We ran r2SCAN on TiCo2NiSi5 (No. 156) and found that its D_calc is 5.102 g/cm³, its mean nearest-neighbour distance is 2.299 Å, its unit cell dimension a is 3.829 Å, its lattice parameter c is 9.354 Å and its ⟨d⟩ from the Ti site to its 10 NNs is 2.583 Å.
When Mg5Hg2Se7 (No. 160) is calculated with HSE06, the D_calc is 4.692 g/cm³, the mean nearest-neighbour distance is 2.589 Å, the unit cell dimension a is 4.261 Å, the lattice parameter c is 72.64 Å and the ⟨d⟩ from the Mg site to its 4 NNs is 2.585 Å.
When Au8Ag (No. 139) (+0.5% axial strain in the [110] direction) is calculated with r2SCAN, the D_calc is 17.54 g/cm³.
We ran r2SCAN on HfNb4N5 (No. 12) and found that its D_calc is 9.386 g/cm³, its mean nearest-neighbour distance is 2.180 Å, its unit cell dimension a is 10.63 Å, its cell parameter along the b axis is 3.107 Å, its lattice parameter c is 7.536 Å and its β (conventional cell) is 118.2 °.
When HfSHCl (No. 160) is calculated with r2SCAN+D3(BJ), the D_calc is 6.169 g/cm³, the mean nearest-neighbour distance is 2.287 Å, the unit cell dimension a is 3.462 Å and the ⟨d⟩ from the Hf site to its 3 NNs is 2.003 Å.
We ran r2SCAN on ZrHfCu (P4/nmm) and found that its D_calc is 9.777 g/cm³, its mean nearest-neighbour distance is 2.826 Å, its unit cell dimension a is 3.181 Å, its lattice parameter c is 11.19 Å and its ⟨d⟩ from the Hf site to its 8 NNs is 2.927 Å.
When Mg2PbHg9S6Te6 (Cm) is calculated with r2SCAN, the D_calc is 6.774 g/cm³, the mean nearest-neighbour distance is 2.627 Å, the unit cell dimension a is 7.635 Å, the cell parameter along the b axis is 13.26 Å, the lattice parameter c is 14.84 Å and the β (conventional cell) is 99.73 °.
We ran r2SCAN on SrCaSn4O10 (No. 1) and found that its D_calc is 5.842 g/cm³, its mean nearest-neighbour distance is 2.060 Å, its unit cell dimension a is 5.432 Å, its cell parameter along the b axis is 6.177 Å, its lattice parameter c is 7.491 Å and its mean first-shell distance ⟨R⟩ for the Sn site is 2.047 Å.
When MoCoIrGe (F-43m) is calculated with r2SCAN, the D_calc is 13.09 g/cm³, the mean nearest-neighbour distance is 2.586 Å, the unit cell dimension a is 5.972 Å and the ⟨d⟩ from the Co site to its 8 NNs is 2.586 Å.
We ran PBEsol on Th3P4-type Sm3S4 and found that its D_calc is 6.525 g/cm³, its mean nearest-neighbour distance is 2.828 Å, its unit cell dimension a is 8.386 Å and its ⟨d⟩ from the Sm site to its 8 NNs is 2.904 Å. In experiments on Sm3S4 (I-43d), the density is 6.14 g/cm³ and a = 8.549 Å (Th3P4 type).
When ZrNb2WSe8 (Pmm2) is calculated with r2SCAN+D3(BJ), the D_calc is 6.716 g/cm³, the mean nearest-neighbour distance is 2.583 Å, the unit cell dimension a is 3.472 Å, the cell parameter along the b axis is 12.93 Å, the lattice parameter c is 6.020 Å and the ⟨d⟩ from the Zr site to its 6 NNs is 2.663 Å.
When Ga2Al5Bi7 (No. 160) is calculated with r2SCAN, the D_calc is 6.406 g/cm³, the mean nearest-neighbour distance is 2.753 Å, the unit cell dimension a is 4.503 Å, the lattice parameter c is 76.94 Å and the ⟨d⟩ from the Bi site to its 4 NNs is 2.754 Å.
We ran HSE06+D3 on AlSbSe (P21/m) and found that its D_calc is 4.202 g/cm³, its mean nearest-neighbour distance is 2.511 Å, its unit cell dimension a is 6.410 Å, its cell parameter along the b axis is 3.897 Å, its lattice parameter c is 7.461 Å and its β (conventional cell) is 105.1 °.
When LuCuCoP2 (No. 119) is calculated with PBEsol, the D_calc is 8.869 g/cm³, the mean nearest-neighbour distance is 2.382 Å, the unit cell dimension a is 3.767 Å, the lattice parameter c is 9.482 Å and the ⟨d⟩ from the Lu site to its 16 NNs is 2.961 Å.
We ran rVV10 on C16H8F2N2Se2 (No. 14) and found that its D_calc is 2.039 g/cm³, its mean nearest-neighbour distance is 1.254 Å, its unit cell dimension a is 9.024 Å, its cell parameter along the b axis is 5.661 Å, its lattice parameter c is 13.98 Å and its β (conventional cell) is 104.7 °.
We ran PBEsol on HfNbRuNi (P4mm) and found that its D_calc is 11.67 g/cm³, its mean nearest-neighbour distance is 2.692 Å, its unit cell dimension a is 3.115 Å, its lattice parameter c is 6.325 Å and its ⟨d⟩ from the Nb site to its 8 NNs is 2.695 Å.
We ran r2SCAN+D3(BJ) on Hf2NbTe6 (P-31m) (P-31m order with 33% unlike pairs) and found that its D_calc is 7.689 g/cm³, its mean nearest-neighbour distance is 2.845 Å, its unit cell dimension a is 6.695 Å and its lattice parameter c is 13.53 Å.
We ran r2SCAN on MnNi2In3 (P4/mmm) and found that its D_calc is 8.875 g/cm³, its mean nearest-neighbour distance is 2.729 Å, its unit cell dimension a is 3.090 Å, its lattice parameter c is 10.13 Å and its mean first-shell distance ⟨R⟩ for the In site is 2.864 Å.
We ran rev-vdW-DF2 on Te (No. 19) and found that its D_calc is 6.300 g/cm³, its mean nearest-neighbour distance is 2.912 Å, its unit cell dimension a is 6.712 Å, its cell parameter along the b axis is 6.771 Å, its lattice parameter c is 11.84 Å and its minimum distance from Te to any other atom is 2.803 Å. Experiment gives Te (rhombic (as listed), metallic) a density of 6.25 g/cm³.
We ran r2SCAN on TlVS2O8 (C2/m) and found that its D_calc is 4.282 g/cm³, its mean nearest-neighbour distance is 1.637 Å, its unit cell dimension a is 8.255 Å, its cell parameter along the b axis is 5.167 Å, its lattice parameter c is 8.164 Å and its β (conventional cell) is 94.76 °.
When Ta2Si (No. 139) is calculated with r2SCAN, the D_calc is 13.16 g/cm³, the mean nearest-neighbour distance is 2.775 Å, the unit cell dimension a is 3.379 Å, the lattice parameter c is 8.621 Å and the ⟨d⟩ from the Si site to its 14 NNs is 2.965 Å. In the lab, Ta2Si (tetragonal, I4/mcm) shows a density of 13.54 g/cm³ (X-ray density).
We ran PBEsol on Mg2CaBN3 (No. 194) and found that its D_calc is 2.363 g/cm³, its mean nearest-neighbour distance is 1.764 Å, its unit cell dimension a is 3.826 Å, its lattice parameter c is 15.69 Å and its ⟨d⟩ from the Ca site to its 3 NNs is 2.209 Å.
When FeCo4Pt6Cu (No. 25) is calculated with PBEsol, the D_calc is 16.12 g/cm³, the mean nearest-neighbour distance is 2.617 Å, the unit cell dimension a is 2.676 Å, the cell parameter along the b axis is 5.364 Å, the lattice parameter c is 10.95 Å and the ⟨d⟩ from the Cu site to its 12 NNs is 2.657 Å.
We ran r2SCAN on MgYPd (Pnma) and found that its D_calc is 5.626 g/cm³, its mean nearest-neighbour distance is 2.841 Å, its unit cell dimension a is 7.148 Å, its cell parameter along the b axis is 4.203 Å, its lattice parameter c is 8.630 Å and its minimum distance from Pd to any other atom is 2.767 Å.